Computed values

When the Zn interstitial (Zn_i) in CoSi2 (cobalt disilicide) (Fm-3m, cubic) is calculated with r2SCAN (remark: not checked against measurements), the ΔE_f relative to the most stable Zn site (Co-rich limit set by E_f = 0 for a native defect) is 0.79 eV, the ΔE_f relative to the most stable Zn site (Si-rich limit set by E_f = 0 for a native defect) is 1.38 eV and the defect formation energy relative to the lowest-energy Zn site, with chemical potentials halfway between their extremes is 0.91 eV.